Relaxed structures from a DFT study of Ge on Al's site at the threading screw (c-type) dislocation in AlN (P63mc)

They can include metastable forms and reference structures, such as a clean host or a free molecule. Learned potentials proposed many of the starting structures, and made any amorphous part.

The defect in the dipole's cell (Al335GeN336, charge +1), relaxed in r2SCAN:
672
Lattice="17.0646 -18.8737 2.4891 20.2065 18.8737 -2.4891 0 0 9.9566" pbc="T T T"
N 26.644 11.683 -1.417
N 17.378 11.67 -1.336
N 15.846 14.323 -1.33
N 20.459 11.692 -1.209
N 23.553 11.695 -1.237
N 18.911 14.404 -1.107
N 22.007 14.403 -1.054
Al 14.229 9.883 -1.027
Al 26.671 9.884 -0.87
Al 15.799 7.219 -0.826
Al 17.352 9.878 -0.769
Al 15.798 12.53 -0.832
N 20.454 17.108 -0.801
Al 25.11 7.198 -0.738
Al 20.453 9.887 -0.655
Al 23.559 9.891 -0.689
Al 25.12 12.58 -0.677
Al 17.345 4.502 -0.555
Al 18.898 7.188 -0.647
Al 22.004 7.192 -0.617
Al 18.901 12.58 -0.629
Al 22.009 12.584 -0.577
Al 20.448 4.497 -0.46
Al 23.56 4.5 -0.507
Al 17.345 15.264 -0.522
Al 20.457 15.276 -0.395
Al 18.899 1.808 -0.227
Al 22.005 1.808 -0.211
N 4.914 4.509 -0.113
N 31.186 1.836 -0.011
Al 23.522 -0.883 0.128
Al 1.806 0.886 0.083
Al 4.9 0.885 0.084
Al 35.967 0.884 0.131
N 7.98 4.616 0.091
Al 14.118 -0.923 0.199
Al 7.941 0.928 0.245
N 9.335 2.076 0.169
N 32.825 4.51 0.208
Al 26.567 -0.922 0.324
Al 32.778 0.934 0.271
N 9.598 7.207 0.398
Al 15.768 -3.58 0.495
Al 25.072 -3.597 0.537
Al 6.455 3.597 0.475
N 11.154 9.891 0.54
N 11.067 -4.501 0.599
N 11.159 4.504 0.584
N 29.787 -4.496 0.666
Al 11.064 1.499 0.67
N 29.7 4.492 0.695
Al 12.667 -3.528 0.824
Al 29.716 -1.497 0.764
Al 7.978 6.349 0.804
N 12.709 7.204 0.756
Al 26.6 -6.342 0.894
Al 31.31 3.527 0.899
Al 9.448 3.772 0.878
N 28.187 7.19 0.889
N 14.257 9.898 0.874
Al 28.076 -3.758 0.951
N 12.874 1.961 1.036
N 26.633 9.877 1.029
N 7.979 -4.485 1.053
N 31.505 -1.964 1.109
N 26.615 4.491 1.147
N 14.281 4.553 1.095
N 15.816 7.21 1.074
N 17.36 9.899 1.13
N 15.803 12.601 1.063
Al 11.132 -6.283 1.179
N 9.563 -1.735 1.219
Al 11.117 6.302 1.163
N 25.079 7.19 1.158
N 20.449 9.896 1.245
N 23.54 9.897 1.211
N 25.091 12.596 1.225
Al 9.573 -8.987 1.321
Al 29.737 -6.305 1.265
N 4.902 -4.475 1.343
N 17.345 4.472 1.344
Al 29.781 6.285 1.288
N 18.9 7.182 1.253
N 21.992 7.185 1.285
Al 12.671 8.994 1.314
N 18.904 12.608 1.27
N 21.997 12.603 1.323
N 28.152 1.755 1.36
N 20.44 4.473 1.441
N 23.538 4.478 1.395
N 17.345 15.312 1.368
Al 9.566 -3.616 1.508
N 6.43 -1.774 1.524
Al 28.222 8.985 1.471
Al 14.22 11.683 1.468
N 20.447 15.303 1.503
Al 8.018 -6.298 1.551
Al 31.33 -3.697 1.626
N 34.413 -1.749 1.628
N 15.769 1.747 1.58
N 25.053 1.778 1.592
Al 12.703 3.68 1.556
Al 28.2 3.655 1.637
Al 14.235 6.341 1.573
Al 15.786 9.003 1.617
N 3.351 -1.769 1.663
N 18.878 1.768 1.674
N 21.98 1.771 1.69
Al 26.656 6.311 1.652
Al 25.103 8.989 1.722
Al 17.34 11.686 1.741
Al 26.653 11.654 1.666
Al 15.763 14.385 1.722
Al 17.332 6.294 1.812
Al 18.893 8.987 1.798
Al 21.999 8.991 1.836
Al 23.554 11.685 1.841
Al 6.47 -3.608 1.913
Al 15.77 3.604 1.914
Al 20.441 6.293 1.916
Al 23.548 6.298 1.87
Al 20.447 11.686 1.867
N 17.304 -0.931 1.993
N 20.427 -0.924 1.989
N 23.534 -0.928 2.034
N 1.797 0.926 1.984
N 4.901 0.931 1.99
N 35.949 0.932 2.025
Al 25.096 3.616 1.984
Al 18.884 14.382 1.969
Al 22.002 14.378 2.023
Al 3.361 -3.6 2.071
N 14.095 -0.978 2.119
N 7.946 0.942 2.11
Al 18.88 3.6 2.079
Al 21.988 3.602 2.1
Al 7.885 -0.885 2.219
N 26.584 -0.933 2.187
Al 32.803 -0.938 2.244
Al 10.673 -0.717 2.2
Al 14.135 0.945 2.187
N 32.75 0.98 2.18
N 18.867 -14.374 2.326
N 18.873 -3.611 2.263
N 21.988 -3.611 2.285
Al 4.897 -0.909 2.331
Al 29.292 0.709 2.282
Al 17.313 0.909 2.338
Al 26.493 0.894 2.313
Al 20.441 17.068 2.267
N 15.743 -14.372 2.419
N 20.43 -6.294 2.441
N 15.753 -3.618 2.39
N 25.098 -3.617 2.442
Al 1.805 -0.907 2.37
Al 35.967 -0.907 2.373
Al 20.423 0.909 2.377
Al 23.511 0.912 2.378
N 10.975 1 2.433
N 6.472 3.623 2.381
N 17.314 -11.686 2.51
N 20.426 -11.677 2.481
N 18.874 -8.988 2.518
N 17.319 -6.299 2.492
N 23.545 -6.3 2.54
N 29.623 -1.012 2.542
N 23.523 -11.645 2.601
N 15.766 -9.001 2.63
N 21.981 -8.976 2.552
N 14.198 -11.676 2.69
N 25.099 -8.993 2.734
N 14.208 -6.339 2.69
N 12.638 -3.682 2.729
Al 15.741 -1.768 2.729
Al 18.868 -1.782 2.669
Al 21.974 -1.783 2.693
Al 3.355 1.784 2.669
N 9.552 3.698 2.737
N 8.024 6.328 2.703
Al 20.423 -15.293 2.849
N 26.645 -6.322 2.793
N 28.173 -3.69 2.812
Al 25.056 -1.786 2.83
Al 6.436 1.787 2.769
Al 34.403 1.777 2.78
N 31.286 3.687 2.8
Al 17.32 -15.291 2.869
N 12.641 -8.992 2.885
Al 20.427 -4.478 2.918
Al 14.213 -15.287 3.039
Al 18.877 -12.595 3.028
N 11.073 -11.68 2.997
Al 17.327 -4.478 2.968
Al 23.526 -4.484 3.009
Al 9.492 1.852 3.041
Al 4.908 4.487 2.962
Al 15.775 -12.591 3.131
Al 21.97 -12.586 3.076
Al 17.334 -9.896 3.142
Al 20.427 -9.886 3.106
Al 18.881 -7.183 3.071
Al 21.974 -7.177 3.1
N 11.083 -6.302 3.079
Al 28.105 -1.854 3.123
N 11.158 6.279 3.064
Al 23.513 -9.87 3.222
N 9.533 -8.99 3.219
Al 15.79 -7.203 3.193
N 29.774 -6.282 3.164
Al 14.242 -4.538 3.176
Al 7.976 4.524 3.223
Al 32.895 4.542 3.248
N 29.736 6.302 3.19
N 12.709 8.974 3.215
Al 14.23 -9.887 3.324
Al 25.066 -7.199 3.281
Al 26.594 -4.523 3.297
Al 12.727 -1.958 3.316
Al 12.671 -12.58 3.378
N 9.423 -3.723 3.378
Al 31.386 1.964 3.365
N 28.191 8.991 3.371
N 14.263 11.675 3.366
Al 26.631 -9.879 3.472
Al 12.679 -7.2 3.477
N 7.956 -6.329 3.451
N 31.284 -3.534 3.515
N 12.671 3.524 3.453
N 28.073 3.739 3.493
N 14.25 6.273 3.467
Al 9.564 7.192 3.469
N 15.809 8.977 3.515
Al 11.123 -9.893 3.624
Al 28.18 -7.193 3.582
N 26.606 6.336 3.552
N 25.08 8.998 3.622
Al 11.121 9.884 3.621
N 17.368 11.68 3.637
N 26.635 11.671 3.566
N 15.834 14.384 3.606
Al 11.101 -4.511 3.664
Al 11.074 4.497 3.682
N 17.349 6.268 3.711
N 18.906 8.976 3.697
N 21.997 8.985 3.737
N 23.548 11.7 3.742
Al 9.567 -7.206 3.837
Al 29.692 -4.508 3.762
N 6.427 -3.576 3.822
N 10.964 -1.373 3.797
N 15.787 3.562 3.805
Al 29.756 4.522 3.767
N 20.445 6.273 3.815
N 23.534 6.28 3.772
Al 12.662 7.188 3.846
N 20.456 11.692 3.769
N 29.612 1.386 3.852
N 25.073 3.58 3.893
N 18.909 14.399 3.872
N 22.01 14.404 3.924
N 3.338 -3.572 3.971
N 18.886 3.572 3.977
N 21.983 3.573 3.999
Al 28.216 7.209 3.959
Al 14.225 9.879 3.953
N 7.903 -0.867 4.066
N 14.126 0.865 4.101
Al 14.197 4.486 4.148
Al 26.661 9.88 4.112
Al 15.792 12.563 4.121
Al 7.968 -4.593 4.17
Al 9.287 -2.054 4.202
Al 31.037 -1.752 4.208
N 4.879 -0.876 4.23
N 32.741 -0.877 4.155
N 17.31 0.876 4.231
N 26.546 0.876 4.158
Al 15.775 7.188 4.151
Al 25.086 7.225 4.243
Al 17.34 9.878 4.204
N 20.475 17.103 4.168
N 1.789 -0.878 4.269
N 35.94 -0.876 4.264
N 20.427 0.88 4.275
N 23.518 0.879 4.277
Al 12.458 1.764 4.257
Al 27.927 2.063 4.29
Al 26.602 4.605 4.262
Al 18.884 7.186 4.329
Al 20.446 9.887 4.323
Al 23.55 9.899 4.29
Al 18.898 12.577 4.348
Al 25.118 12.584 4.302
Al 4.901 -4.502 4.422
Al 17.313 4.492 4.42
Al 21.991 7.196 4.363
Al 22.007 12.586 4.401
Al 20.43 4.497 4.517
Al 23.534 4.507 4.473
Al 17.349 15.26 4.452
N 15.808 -1.824 4.624
N 18.898 -1.81 4.568
N 22.014 -1.808 4.594
Al 34.342 -1.803 4.642
N 3.381 1.81 4.569
Al 15.707 1.801 4.599
Al 20.462 15.273 4.579
N 20.426 -15.261 4.75
Al 3.347 -1.807 4.747
Al 6.433 -1.807 4.66
N 25.153 -1.806 4.731
N 6.518 1.81 4.671
Al 18.86 1.806 4.744
Al 25.057 1.816 4.728
N 34.455 1.825 4.673
N 17.312 -15.259 4.769
N 20.447 -4.496 4.819
Al 21.972 1.81 4.774
N 14.194 -15.252 4.933
N 18.877 -12.576 4.929
N 17.335 -4.506 4.868
N 23.57 -4.498 4.912
N 9.7 1.857 4.898
N 4.939 4.5 4.865
N 15.761 -12.572 5.031
N 21.986 -12.569 4.977
N 17.33 -9.894 5.042
N 20.437 -9.881 5.007
N 18.887 -7.193 4.971
N 21.998 -7.184 5.001
N 28.326 -1.858 4.98
N 23.544 -9.873 5.121
N 15.79 -7.226 5.091
N 14.268 -4.614 5.072
N 12.914 -2.074 5.149
Al 17.349 -0.883 5.066
Al 20.445 -0.884 5.067
Al 23.559 -0.88 5.117
Al 1.825 0.886 5.061
Al 4.937 0.882 5.073
Al 36.004 0.885 5.096
N 8.058 4.516 5.113
N 32.915 4.622 5.146
Al 17.317 -17.088 5.173
N 14.211 -9.875 5.222
N 25.111 -7.2 5.179
N 26.687 -4.516 5.189
Al 14.307 -0.927 5.225
Al 8.13 0.923 5.174
N 31.579 2.087 5.196
N 12.652 -12.535 5.268
Al 18.891 -3.578 5.342
Al 26.75 -0.917 5.25
Al 32.963 0.929 5.276
Al 18.877 -14.392 5.404
N 26.668 -9.888 5.371
N 12.65 -7.204 5.379
Al 21.995 -3.579 5.363
N 9.611 7.195 5.367
Al 15.776 -14.39 5.497
N 11.091 -9.886 5.525
N 28.232 -7.204 5.481
Al 20.436 -6.276 5.52
Al 15.794 -3.595 5.456
Al 25.1 -3.581 5.532
Al 6.479 3.58 5.47
N 11.157 9.883 5.521
Al 17.335 -11.694 5.588
Al 20.428 -11.686 5.559
Al 18.885 -8.984 5.595
Al 21.977 -8.975 5.633
Al 17.342 -6.285 5.566
Al 23.538 -6.279 5.622
N 11.089 -4.502 5.564
Al 11.184 -1.499 5.649
N 11.18 4.5 5.575
Al 23.514 -11.67 5.689
Al 15.798 -9 5.71
N 9.538 -7.199 5.738
N 29.799 -4.515 5.657
Al 29.863 1.515 5.664
N 29.742 4.503 5.664
N 12.706 7.189 5.743
Al 14.238 -11.67 5.763
Al 25.08 -8.988 5.813
Al 14.269 -6.347 5.783
Al 9.581 3.527 5.8
Al 8.018 6.293 5.775
Al 26.638 -6.298 5.866
Al 12.8 -3.77 5.858
Al 28.2 -3.54 5.877
Al 31.458 3.777 5.933
N 28.189 7.206 5.861
N 14.26 9.879 5.852
Al 12.68 -8.992 5.963
N 9.374 -1.959 6.014
N 14.268 4.483 6.031
N 15.81 7.185 6.047
N 26.644 9.9 6.011
N 15.845 12.538 6.021
Al 11.127 -11.674 6.083
Al 11.13 -6.3 6.144
N 7.966 -4.55 6.074
N 28.062 1.951 6.108
N 25.079 7.21 6.143
N 17.369 9.872 6.103
N 31.293 -1.774 6.192
N 12.684 1.734 6.197
N 26.613 4.551 6.165
Al 11.114 6.282 6.154
N 18.903 7.175 6.23
N 20.454 9.891 6.224
N 23.543 9.905 6.19
N 25.104 12.608 6.201
Al 9.575 -8.988 6.297
Al 29.731 -6.299 6.256
N 4.901 -4.469 6.321
N 17.346 4.474 6.323
Al 29.782 6.307 6.257
N 21.995 7.184 6.264
Al 12.673 8.982 6.293
N 18.916 12.595 6.25
N 22.006 12.604 6.301
N 20.447 4.471 6.419
N 23.544 4.474 6.373
Al 28.229 9 6.449
Al 14.237 11.662 6.435
N 17.379 15.298 6.363
Al 9.544 -3.678 6.535
Al 31.301 -3.667 6.541
N 34.459 -1.774 6.549
N 15.818 1.774 6.503
Al 12.681 3.615 6.486
Al 14.229 6.296 6.526
N 20.47 15.303 6.479
Al 8.011 -6.338 6.553
N 3.369 -1.766 6.648
N 6.479 -1.745 6.556
N 18.898 1.77 6.646
N 25.123 1.752 6.624
Al 28.192 3.681 6.619
Al 15.787 8.983 6.59
Al 26.678 11.689 6.644
N 22.005 1.768 6.675
Al 26.658 6.347 6.651
Al 25.109 9.007 6.704
Al 17.364 11.648 6.72
Al 15.851 14.268 6.722
Al 17.335 6.292 6.79
Al 23.554 6.298 6.848
Al 18.901 8.976 6.776
Al 22.005 8.99 6.814
Al 20.46 11.681 6.847
Al 23.567 11.693 6.819
Al 6.476 -3.602 6.892
Al 15.777 3.608 6.892
Al 20.446 6.29 6.894
Al 18.918 14.368 6.949
N 17.349 -0.93 6.971
N 20.455 -0.924 6.968
N 23.577 -0.928 7.013
N 1.825 0.926 6.962
N 4.945 0.933 6.968
N 35.996 0.931 7.002
Al 25.111 3.612 6.963
Al 22.022 14.379 7.001
N 17.333 -17.06 7.071
Al 3.366 -3.597 7.053
N 14.303 -0.942 7.09
N 8.153 0.978 7.095
N 32.964 0.951 7.148
Al 18.887 3.6 7.053
Al 21.998 3.6 7.081
N 18.89 -3.611 7.243
N 26.782 -0.965 7.173
Al 8.113 -0.944 7.164
Ge 30.244 -0.769 7.212
Al 11.576 0.716 7.179
Al 14.364 0.885 7.199
Al 26.751 0.956 7.236
N 18.883 -14.374 7.304
N 22.004 -3.611 7.263
Al 1.826 -0.907 7.348
Al 4.935 -0.907 7.313
Al 36.017 -0.908 7.341
Al 33.082 -0.849 7.3
Al 17.352 0.91 7.312
Al 20.487 17.066 7.255
N 15.772 -14.362 7.397
N 20.44 -6.296 7.42
N 15.777 -3.621 7.362
N 25.123 -3.613 7.427
N 11.272 -1.001 7.412
Al 20.446 0.91 7.354
Al 23.56 0.911 7.357
N 30.002 0.932 7.38
N 6.494 3.619 7.365
N 17.327 -11.681 7.488
N 20.438 -11.682 7.46
N 18.882 -8.989 7.496
N 21.992 -8.985 7.532
N 17.33 -6.3 7.468
N 23.555 -6.298 7.521
N 23.548 -11.675 7.585
N 15.777 -8.989 7.61
Al 3.383 1.784 7.643
N 14.226 -11.64 7.663
N 25.106 -9 7.71
N 14.225 -6.325 7.684
N 12.696 -3.697 7.717
Al 18.896 -1.782 7.651
Al 22.001 -1.782 7.668
Al 6.508 1.77 7.704
N 9.61 3.681 7.705
N 8.037 6.338 7.666
Al 17.337 -15.29 7.848
Al 20.439 -15.294 7.827
N 26.662 -6.335 7.757
N 28.235 -3.673 7.784
Al 15.813 -1.785 7.75
Al 25.124 -1.767 7.766
Al 34.482 1.801 7.798
N 31.333 3.675 7.794
N 12.647 -8.98 7.864
Al 17.342 -4.483 7.943
Al 20.439 -4.479 7.896
Al 4.92 4.48 7.944
Al 14.241 -15.27 7.997
Al 18.886 -12.594 8.007
N 11.089 -11.662 7.986
Al 18.888 -7.184 8.049
N 11.089 -6.277 8.045
Al 23.54 -4.48 7.989
Al 12.756 -1.852 8.021
Al 15.788 -12.581 8.105
Al 21.983 -12.595 8.057
Al 17.341 -9.892 8.122
Al 20.433 -9.889 8.085
Al 21.982 -7.181 8.078
Al 31.431 1.844 8.096
N 11.162 6.301 8.055
Al 23.526 -9.888 8.198
N 9.538 -8.969 8.198
Al 15.802 -7.196 8.18
N 29.782 -6.302 8.158
Al 14.272 -4.521 8.203
Al 26.624 -4.537 8.228
Al 8.005 4.537 8.152
N 29.737 6.27 8.158
N 12.711 8.986 8.192
Al 14.243 -9.866 8.304
Al 25.076 -7.204 8.251
Al 28.118 -1.95 8.343
Al 9.522 1.958 8.293
Al 32.917 4.521 8.276
N 28.196 8.978 8.349
N 14.267 11.674 8.336
Al 12.714 -12.519 8.364
Al 26.634 -9.892 8.448
N 7.997 -6.271 8.448
N 31.449 -3.723 8.415
N 9.577 -3.522 8.433
N 12.824 3.723 8.355
N 14.29 6.328 8.427
Al 12.684 -7.187 8.45
N 28.203 3.521 8.527
N 26.645 6.28 8.546
Al 9.566 7.196 8.452
N 15.82 8.994 8.491
Al 11.126 -9.875 8.605
Al 28.185 -7.201 8.567
Al 11.146 4.511 8.641
N 25.094 8.984 8.602
Al 11.12 9.882 8.599
Al 11.174 -4.495 8.662
Al 29.769 -4.518 8.724
N 17.362 6.277 8.693
N 23.548 6.272 8.747
N 18.915 8.974 8.677
N 22.003 8.982 8.715
Al 9.585 -7.185 8.828
N 6.46 -3.56 8.783
N 29.937 -1.383 8.829
N 11.284 1.372 8.776
N 15.819 3.576 8.801
Al 29.812 4.492 8.759
N 20.456 6.272 8.794
Al 12.679 7.203 8.812
N 25.099 3.567 8.856
Al 28.232 7.193 8.949
N 3.36 -3.57 8.951
N 14.344 0.867 9.046
N 18.908 3.572 8.953
N 22.003 3.572 8.979
Al 8.05 -4.484 9.127
N 8.122 -0.863 9.079
N 32.986 -0.872 9.123
Al 14.279 4.592 9.147
Al 9.789 -1.762 9.235
N 1.823 -0.878 9.247
N 4.939 -0.874 9.206
N 36.008 -0.875 9.24
N 17.368 0.877 9.212
N 26.728 0.868 9.162
Al 12.96 2.054 9.18
Al 26.671 4.508 9.22
Al 31.635 -2.085 9.265
N 20.455 0.879 9.253
N 23.564 0.875 9.25
Al 4.934 -4.49 9.397
Al 28.26 1.855 9.442
N 3.353 1.813 9.542
Al 6.541 -1.8 9.576
N 18.87 -1.808 9.552
N 21.986 -1.811 9.568
N 6.441 1.826 9.6
Al 15.815 1.808 9.64
Al 25.135 1.81 9.646
N 17.325 -15.258 9.749
N 20.439 -15.26 9.727
Al 3.389 -1.804 9.719
N 15.731 -1.809 9.652
N 25.081 -1.821 9.663
Al 34.478 -1.816 9.694
N 34.375 1.812 9.698
N 17.309 -4.498 9.846
N 20.431 -4.496 9.796
N 14.214 -15.247 9.903
N 18.879 -12.574 9.907
N 23.544 -4.506 9.889
N 12.548 -1.857 9.879
N 15.765 -12.566 10.007
N 21.99 -12.575 9.957
N 17.322 -9.884 10.022
N 20.433 -9.882 9.985
N 18.875 -7.189 9.951
N 21.987 -7.188 9.978
Al 20.426 -0.884 10.045
N 23.537 -9.88 10.095
N 15.764 -7.197 10.077
N 26.614 -4.6 10.125
N 14.189 -4.516 10.094
Al 17.312 -0.881 10.055
Al 17.345 -17.087 10.154
N 14.206 -9.874 10.204
N 25.089 -7.224 10.151
N 27.998 -2.039 10.191
N 12.661 -12.552 10.264
N 26.665 -9.887 10.35
N 12.635 -7.197 10.348
Al 18.874 -3.577 10.32
Al 21.977 -3.58 10.341
Al 18.886 -14.391 10.382
Al 15.787 -14.381 10.472
Al 20.429 -11.687 10.537
N 11.089 -9.89 10.503
N 28.221 -7.204 10.468
Al 17.33 -6.277 10.549
Al 20.427 -6.276 10.498
Al 17.335 -11.687 10.567
Al 18.881 -8.981 10.574
Al 21.973 -8.977 10.608
Al 23.525 -6.287 10.596
Al 14.241 -11.67 10.75
Al 23.518 -11.674 10.658
Al 15.787 -8.984 10.69
N 9.541 -7.193 10.725
Al 25.07 -9.001 10.79
Al 14.228 -6.294 10.756
Al 12.676 -8.984 10.942
Al 11.125 -11.682 11.057
N 17.304 -17.062 12.055
